We ran r2SCAN on an O atom (bonded to 2 In, 1 Ga and 1 Zn; to 2 In and 1 Ga without the defect; 3.74 Å from the defect) at interstitial H (charge +1; as a hydroxyl; nearest metals Zn at 2.3 Å, Zn at 2.4 Å, Ga at 2.5 Å, Ga at 2.8 Å and In at 3.2 Å) in amorphous InGaZnO4 (cooled at 270 K/ps) (remark: not checked against measurements; a learned potential made the glass; without the cell's charged background, about 0.2 eV higher per unit of positive charge; with the core hole its sign may differ) and found that its initial-state O 1s core-level binding energy shift relative to the O average in the defect-free film is 0.14 eV and its initial-state O 1s core-level shift (CLS) from the same atom's binding energy in the pristine structure is 0.34 eV. When an O atom (neighbours In at 2.15 Å (which has 6 O), In at 2.19 Å (6 O), In at 2.25 Å (6 O), In at 2.27 Å (6 O)) in amorphous indium gallium zinc oxide with an atomic ratio of In:Ga:Zn = 2:1:1 (defect-free, melt-quenched sample 3) is calculated with r2SCAN (remark: not checked against measurements; a learned potential made the glass), the initial-state O 1s core-level binding energy shift relative to the O average in the defect-free film is -0.19 eV. We ran r2SCAN on an O atom (bonded to 2 In and 1 Ga; 2.30 Å from the defect) at an O vacancy holding one H (charge +1; as H on metal; the missing O was bonded to 2 In and 1 Ga; nearest metals Ga at 1.9 Å, In at 2.0 Å, In at 2.1 Å, Ga at 3.4 Å and In at 3.6 Å) in amorphous In-Ga oxide (In:Ga = 2:1) (remark: not checked against measurements; a learned potential made the glass; without the cell's charged background, about 0.2 eV higher per unit of positive charge; with the core hole its sign may differ) and found that its initial-state O 1s core-level binding energy shift relative to the O average in the defect-free film is 0.14 eV and its initial-state O 1s core-level shift (CLS) from the same atom's binding energy in the pristine structure is 0.28 eV. When an O atom (bonded to 2 In, 1 Ga and 1 Zn; 3.75 Å from the defect) at interstitial H (charge -1; as a hydroxyl; nearest metals Zn at 2.5 Å, Zn at 2.5 Å, Zn at 2.5 Å, Ga at 3.2 Å and Ga at 3.2 Å) in amorphous indium gallium zinc oxide with an atomic ratio of In:Ga:Zn = 1:2:1 is calculated with r2SCAN (remark: not checked against measurements; a learned potential made the glass; metals trap two of the electrons, and in HSE06 such forms are almost never as stable as charge +1; includes a lasting rearrangement of the glass; without the cell's charged background, about 0.2 eV higher per unit of positive charge; with the core hole its sign may differ), the initial-state O 1s core-level binding energy shift relative to the O average in the defect-free film is -0.21 eV and the initial-state O 1s core-level shift (CLS) from the same atom's binding energy in the pristine structure is 0.06 eV. We ran r2SCAN on an O atom (bonded to 3 In; 3.51 Å from the defect) at interstitial H (charge -1; as H on metal; nearest metals In at 1.8 Å, In at 2.2 Å, In at 2.8 Å, In at 3.4 Å and In at 3.5 Å) in non-crystalline In<sub>2</sub>O<sub>3</sub> (remark: not checked against measurements; a learned potential made the glass; usually not the lowest form at this charge; without the cell's charged background, about 0.2 eV higher per unit of positive charge; with the core hole its sign may differ) and found that its initial-state O 1s core-level binding energy shift relative to the O average in the defect-free film is -0.19 eV and its initial-state O 1s core-level shift (CLS) from the same atom's binding energy in the pristine structure is -0.08 eV.